Computed values

1,5-cyclooctadiene adsorbed on α-cristobalite SiO2(101) with 4.9 single silanols per nm², non-dissociative adsorption, θ = 0.61 nm⁻²
functional: ωB97M-V//r²SCAN+rVV10
remark: the same calculation in r2SCAN+rVV10 missed its lab check
adsorption energy (negative if bound): -0.77 eV

SiMe3Cl adsorbed on Si(111), with one H on each top Si atom, non-dissociative adsorption, θ = 0.87 nm⁻²
functional: HSE06-D3//r²SCAN+rVV10
remark: not checked against measurements
adsorption energy (negative if bound): -0.40 eV

atomic O adsorbed on bare IrO2(110), coverage 0.83 per nm²
functional: vdW-DF2
remark: the same calculation in r2SCAN+rVV10 missed its lab check; the thin slab distorts
adsorption energy (negative if bound): -3.82 eV
adsorption energy (against half a free O2 molecule): -1.12 eV

SiH3(NMe2) adsorbed on hydroxylated monoclinic HfO2(001), with 7.6 bridging OH per nm², coverage 0.95 per nm², intact
functional: rev-vdW-DF2//r²SCAN+rVV10
remark: not checked against measurements; partly dissociated, with a bond stretched by over 18%
adsorption energy (negative if bound): -0.67 eV